formula & symmetry & functional & interband ε2 (0.5 eV) & interband ε2 (0.75 eV) & interband ε2 (1 eV) & interband ε2 (1.25 eV) & interband ε2 (1.5 eV) & interband ε2 (2 eV) \\
\hline
monoclinic Mg$_{4}$PdPt & C2/m & DFT-r2SCAN & 35 & 35 & 27 & 17 & 12 & 9.9 \\
rhombohedral Hf$_{4}$C$_{2}$Te & R$\bar{3}$m & DFT-r2SCAN & 12 & 17 & 41 & 34 & 28 & 10 \\